Simulation summary

With PBEsol, we obtain for monoclinic Ag2 Al2 S3 Se1 [C2/m] a hole eff. mass (directional harmonic avg.) of 0.996 m_0.
With LAK, we obtain for monoclinic AlNbO4 [C2/m] a theoretical band gap of 4.3 eV.
With BEEF-vdW, we obtain for tetragonal Al2 Ba1 O6 Sn1 [P4/mmm] a DOS within ~0.2 eV of EF of 0.297 states/eV per atom.
With MACE-MPA-0 (machine-learned potential), we obtain for orthorhombic Ag1 Cu4 Ni1 Sn2 [Pmm2] (ε_[010] = -3%, uniaxial) a ΔE vs. the undeformed cell of 3.526 meV/atom and a σ_uniaxial (tensile > 0) of -2.705 GPa.